Simulation summary

Crystal	Space group	System	Method	Remark	Result
molybdenum ditelluride (MoTe2)	P-6m2	ultrathin sheet, 2 ML	rVV10	-	cleavage energy Ecl 0.46 J/m2
Na2PdNiO4	P2/m	-	PBEsol	-	enthalpy of formation -1.04 eV atom⁻¹
perovskite YGaO3	-	(001) facet, 10.5 Å thick film	HSE03+SOC	-	calculated E_gap 4.12 eV
Fe3Co2Pt3Ni4	Pm	neutral V(Ni) defect (next to 3 Co, 4 Fe, 3 Ni and 2 Pt), 24-site supercell	r²SCAN	-	electronic DOS in a window of about ±0.4 eV centered on the Fermi energy 0.616 states/eV per atom; spin polarization around the Fermi energy -47.59 %; total spin moment per cell 33.2 μ_B; highest spin moment of any atom 3.188 μ_B
tetrataenite (FeNi)	-	-	PBEsol+DMFT	-	largest long-lived d-shell local moment in the paramagnetic state 2.063 μ_B; highest instantaneous on-site magnetic moment of the d electrons 2.491 μ_B
NbRh	Pmma	(110) facet, 7.8 Å thick film	r²SCAN+rVV10	doubtful: it includes the strain energy of another functional's geometry	surface formation energy 2.95 J/m2
Ta6Nb	C2/m	(100) facet, 5.1 Å thick film	BEEF-vdW	doubtful: it includes the strain energy of another functional's geometry	surface formation energy 2.77 J/m2
Ag2SnTe3	Fdd2	-	HSE06	doubtful: the gap is so narrow that the bands may be inverted	reciprocal of the direction-averaged inverse hole effective mass 0.106 m0
GeSi3C	Cm	-	r²SCAN+SOC	-	electronic DOS in a window of about ±0.4 eV centered on the Fermi energy 0.087 states/eV per atom
SrCa2ZnO4	Cmcm	-	r²SCAN	-	enthalpy of formation -2.73 eV atom⁻¹
aluminum diboride (AlB2)	P6/mmm	Hf(Al) defect, on 1 of 18 sublattice sites	r²SCAN	-	electronic DOS in a window of about ±0.4 eV centered on the Fermi energy 0.104 states/eV per atom
Ir2CoPt	R3m	(11-20) surface, 4.0 Å film	PBEsol	-	surface formation energy 2.90 J/m2
Cs2KCdF6	C2/m	neutral V(F) defect (4-fold site), 30-site supercell	r²SCAN	doubtful	electronic DOS in a window of about ±0.4 eV centered on the Fermi energy 0.507 states/eV per atom
CrZrCN	R3m	(11-20) facet, 4.7 Å thick film	PBEsol	not the ground state	net magnetic moment μ 0.19 Bohr magnetons per atom
Ag2CuAl4	Imm2	(110) surface, 11.3 Å film	BEEF-vdW	doubtful: it includes the strain energy of another functional's geometry	surface formation energy 0.70 J/m2
Ba2ZnBi2	Cmc21	-	vdW-DF-cx	doubtful: it includes the strain energy of another functional's geometry	enthalpy of formation -0.78 eV atom⁻¹